First-principles data

Task: estimate the SCAN result for ZnIn2 (Fm-3m) (remark: doubtful).
Answer: mean Fermi velocity 13.67 10⁵ m/s

Task: estimate the r²SCAN result for tetra-auricupride (AuCu) ([110] axis strained uniaxially by -0.8%) (remark: doubtful).
Answer: mean Fermi velocity 9.803 10⁵ m/s

Q: What does r2SCAN+SOC give for hexagonal scandium polonide (P6₃/mmc) (remark: doubtful)?
A: The mean Fermi velocity is 2.775 10⁵ m/s.

Q: What does PBEsol give for tetragonal triniobium aluminide (P4/mmm) (sheared by +3% between the [110] and [001] axes) (remark: doubtful)?
A: The mean Fermi velocity is 3.527 10⁵ m/s.

Task: estimate the r²SCAN result for tetragonal titanium tritelluride (P4/mmm) (at the lattice parameters of SnTe₃) (remark: doubtful).
Answer: mean Fermi velocity 7.385 10⁵ m/s

Q: What does optB88-vdW give for trigonal HgSbAs (P3m1) (remark: doubtful)?
A: The mean Fermi velocity is 8.456 10⁵ m/s.

Task: estimate the vdW-DF2 result for cubic Ti₃Sn (Pm-3m) ((001) plane strained biaxially by +1.6%, remaining dimensions unchanged).
Answer: mean Fermi velocity 1.599 10⁵ m/s, energy relative to the unstrained cell 5.207 meV/atom and mean in-plane stress, positive in tension 3.121 GPa

Q: What does MS2 give for orthorhombic CaZn (Cmcm) (sheared by +3.6% between the [100] and [010] axes) (remark: doubtful)?
A: The mean Fermi velocity is 4.979 10⁵ m/s.

Q: What does optB86b-vdW give for CrNi3 (Pmmm)?
A: The mean Fermi velocity is 2.421 10⁵ m/s, the spin polarisation near the Fermi level is 4.85 % and the largest spin moment on one atom is 0.230 μB.

Q: What does optPBE-vdW give for hexagonal mercury telluride (P6₃/mmc) (at 1 gigapascals) (remark: doubtful)?
A: The mean Fermi velocity is 2.821 10⁵ m/s.

Q: What does OFR2 give for orthorhombic PtCu₃ (Pmm2) (remark: doubtful)?
A: The mean Fermi velocity is 6.364 10⁵ m/s.

Task: estimate the HSE06 result for TiN (P63/mmc) (at 1.5 GPa) (remark: doubtful).
Answer: mean Fermi velocity 7.180 10⁵ m/s